First-principles data

* orthorhombic ScPt2In2 (space group Pmmn): DFT (r2SCAN) absorption cross section per unit volume of a small sphere in water from 400 to 700 nm 20 μm²/μm³, absorption cross section per unit volume of a small sphere in water from 700 to 1350 nm 6.3 μm²/μm³
* tetragonal LaCr2P2 (space group I4/mmm): DFT (r2SCAN) Re(ε) at 633 nm 5.4, dielectric loss factor ε″ at 633 nm wavelength 17
* ZrTaSe4 (space group C2/m): r²SCAN+rVV10 electronic density of states N(E_F) with SO coupling 0.36 per eV per atom
* monoclinic Hf2Co4Ga3 (space group C2/m): DFT (r2SCAN) mean Bader basin volume V_Bader of Hf 13.1 Å^3, mean Bader basin volume V_Bader of Co 14.1 Å^3, mean Bader basin volume V_Bader of Ga 14.5 Å^3